Computed values

Calculations on the reaction MoOCl3* + H2 → MoHCl3(OH)* on TiN(111) with a full O overlayer on the next-layer N sites, a third of it H-terminated, carrying O-MoOCl3* from MoOCl4 + O-H* → O-MoOCl3* + HCl (simulation cell cross-section 0.93 nm²) with r2SCAN+rVV10 (remark: other bonds change too; the precursor's own reaction is doubtful) yield a QTAIM charge of the reacting Mo atom at the transition state of 1.95 e and a QTAIM charge of the reacting O atom at the transition state of -1.14 e.